First-principles data

rev-vdW-DF2 predicts that Al(MeCp)I2 adsorbed on Al/Sc-terminated Al3Sc(111) has a longest Al-I bond length within the adsorbate of 2.78 Å.